Computed values

AgCu8 [I4/mmm]; optB88-vdW (remark: doubtful: it includes the strain energy of another functional's geometry); formation energy: 0.04 eV per atom
Zr₅Li [P4/mmm, tetragonal]; RPA@r2SCAN; formation energy: 0.11 eV per atom
ZrOHI [R3̄m, rhombohedral]; rVV10; formation energy: -1.80 eV per atom
Sn7SSe5Te [R3m]; DFT (LDA) (remark: doubtful: it includes the strain energy of another functional's geometry); formation energy: -0.37 eV per atom
Li₂LaBiTe₄ [P2/m, monoclinic]; SCAN (remark: doubtful: it includes the strain energy of another functional's geometry); formation energy: -1.02 eV per atom
ZrNiCuZn [F-43m]; DFT-PBEsol; formation energy: -0.31 eV per atom
ReAlGe [P4/nmm, tetragonal]; DFT-r2SCAN; formation energy: -0.25 eV per atom
NbTa₂W₃ [Cmm2, orthorhombic]; DFT (LDA); formation energy: -0.04 eV per atom